CsPbBr2I [Pmmm] | PET-MAD-S 1.6 (machine-learned potential) | formation energy: -1.47 eV per atom
RuCoNi [I4mm, tetragonal] | GGA-PBEsol | formation energy: 0.13 eV per atom
HgLiTe [Pnma, orthorhombic] | GGA-PBEsol | formation energy: -0.45 eV per atom
ordered Na0.5Li0.5S [P-6m2, hexagonal] | MS2 (remark: doubtful: it includes the strain energy of another functional's geometry) | formation energy: -0.97 eV per atom
SnO2 [P3_121, trigonal] | DFT-LDA | formation energy: -1.62 eV per atom [lab value: SnO2 (tetragonal, P42/mnm): formation enthalpy -577.63 kJ/mol (298 K)]
HfZr2O6 [P-3m1] | DFT-LDA (remark: doubtful: it includes the strain energy of another functional's geometry) | formation energy: -3.95 eV per atom
SnZn3O4 [P3m1, trigonal] | BLYP (remark: doubtful: it includes the strain energy of another functional's geometry) | formation energy: -1.48 eV per atom
SnCdO2 [P2_1/m, monoclinic] | PBE+D3(BJ) | formation energy: -1.12 eV per atom
TiMoN2 [P-6m2] | optB88-vdW | formation energy: -1.12 eV per atom
Li6In5Al [P3m1, trigonal] | PET-MAD-S 1.6 (machine-learned potential) | formation energy: -0.33 eV per atom
TiNbCrN3 [P-3m1], P-3m1 order with 0% unlike pairs | PET-OMat-S (machine-learned potential) | formation energy: -1.05 eV per atom
NbSiC2 [P3m1, trigonal] | PET-OMat-S (machine-learned potential) | formation energy: 0.14 eV per atom
ordered AlP0.75As0.25 [P-4m2, tetragonal] | AM05 | formation energy: -0.50 eV per atom
InVP2Cl2 [P-6m2] | PBE+D3(BJ) | formation energy: -0.44 eV per atom
WSnMo2Te8 [P3m1, trigonal] | r2SCAN meta-GGA (remark: doubtful: it includes the strain energy of another functional's geometry) | formation energy: -0.11 eV per atom
TaWSe2Te2 [P3m1] | PET-OMat-S (machine-learned potential) (remark: doubtful: it includes the strain energy of another functional's geometry) | formation energy: -0.39 eV per atom